DFT results

At the vdW-DF3-opt1 level, Ti2Zr2C3(010) surface in C2/m, #12 (6.5 Å slab) (remark: doubtful: it includes the strain energy of another functional's geometry) shows a surface formation energy of 3.16 J m⁻².

According to MACE-MPA-0 (machine-learned potential), Ni2PdCo(11-20) surface in P3m1, #156 (6.4 Å slab) has a surface formation energy of 1.97 J m⁻².

According to optB88-vdW, Nb2Ti(110) surface in I4/mmm, #139 (11.5 Å slab) (remark: doubtful: it includes the strain energy of another functional's geometry) has a surface formation energy of 2.14 J m⁻².

At the GGA-PBEsol level, strontium hexaboride(110) surface in Pm-3m, #221 (14.8 Å slab) shows a surface formation energy of 3.06 J m⁻².

According to GGA-PBEsol, Al3Ga2PtSc3(10-10) surface in P-62m, #189 (5.8 Å slab) has a surface formation energy of 1.82 J m⁻².

At the r2SCAN+SOC level, TaYN2(010) surface in Pnma, #62 (6.4 Å slab) (remark: doubtful: it includes the strain energy of another functional's geometry) shows a surface formation energy of 2.09 J m⁻².

At the vdW-DF2 level, Cu2Ca2Si(010) surface in C2/c, #15 (11.0 Å slab) (remark: doubtful: it includes the strain energy of another functional's geometry) shows a surface formation energy of 0.81 J m⁻².

According to r2SCAN+D3(BJ), TiZrB4(11-20) surface in P6/mmm, #191 (4.6 Å slab) has a surface formation energy of 4.06 J m⁻².

At the PET-OMat-S (machine-learned potential) level, Ti2Ge(001) surface in I4/mmm, #139 (7.1 Å slab) shows a surface formation energy of 1.40 J m⁻².

At the r²SCAN level, the (10-11) surface of Co3Ni2 in R-3m (8.5 Å film) shows a surface formation energy of 2.63 J m⁻².

According to r²SCAN, Sn2Al2Ba3(100) surface in Immm, #71 (6.9 Å slab) has a surface formation energy of 0.75 J m⁻².

According to HSE, the (010) surface of Ir3B2 in Fdd2 (9.0 Å film) (remark: doubtful: it includes the strain energy of another functional's geometry) has a surface formation energy of 2.90 J m⁻².

According to r²SCAN, Cu2SrAs2(100) surface in P4/nmm, #129 (8.5 Å slab) has a surface formation energy of 0.80 J m⁻².

At the PET-MAD-S 1.6 (machine-learned potential) level, the (110) surface of CsCl-type LuCd in Pm-3m (12.8 Å film) shows a surface formation energy of 1.24 J m⁻².

According to BLYP, the (11-20) surface of Nb4NiInC2 in P-6m2 (4.7 Å film) (remark: doubtful: it includes the strain energy of another functional's geometry) has a surface formation energy of 1.84 J m⁻².

At the PET-OMat-S (machine-learned potential) level, the (110) surface of NiMoO4 in Cmcm (14.1 Å film) shows a surface formation energy of 2.31 J m⁻².